Mo₄C₃Si (space group Pmm2, #25)
functional: r2SCAN
density of states within about 0.4 eV of the Fermi level: 0.349 states/eV per atom

TiTaNbRh (space group F-43m)
functional: r2SCAN
density of states within about 0.2 eV of the Fermi level: 0.908 states/eV per atom
mean Fermi velocity: 3.002 10⁵ m/s

Pd5AgSn3 (space group P63/mcm), (11-20) surface, 7.9 Å film
functional: HSE12s
work function: 4.5 eV

Si₅C (space group P2/m, #10), Si-site As (As_Si) (site 3 of 5), 1 of 20 replaced
functional: MACE-MPA-0 (machine-learned potential)
substitution energy: -0.2 eV

TaNi₅(100) (space group Cmmm, #65), 7.2-Å-thick slab
functional: HSE06
work function: 4.5 eV

Ag16SiGe (space group C2/m)
functional: PET-OMat-S (machine-learned potential)
transverse speed of sound in a polycrystal: 1.357 km/s
elastic Debye temperature: 175.8 K

Ta₅W₂VC₈ (space group Cm, #8), neutral C vacancy (Vac_C) (next to 2 Ta, 2 V and 2 W), supercell of 48 atoms
functional: HISS
density of states within about 0.4 eV of the Fermi level: 0.275 states/eV per atom

AlB2-type yttrium diboride (space group P6/mmm, #191), B-site Cl (Cl_B), 1 of 16 replaced
functional: SCAN
remark: doubtful: it includes the strain energy of another functional's geometry
substitution energy: 0.6 eV